compound & case & functional & remark & segregation energy relative to the most stable site in bulk Mo (negative = favourable) [eV] \\
\hline
Si diffusion along the Σ13 symmetric tilt grain boundary of bcc Mo with boundary plane (510) and tilt axis [001] & - & PBEsol & the same calculation in r2SCAN missed its lab check & -0.92 \\
Re diffusion along the coincidence-site-lattice interface between Mo(110) and Ti-terminated TiN(111) & domain-matched at 14:13 surface unit cells, 0.8° twist, TiN carrying strains of 0.2% and -2.7% & r2SCAN & this method missed its lab check; an idealized interface & -0.32 \\